Crystal  Space group  Functional  Remark  Effective mass of electrons [m₀]
MgS  R3m  rVV10  -  0.25
SnGe3Si6  #44  optPBE-vdW  doubtful: the gap is so narrow that the bands may be inverted  0.27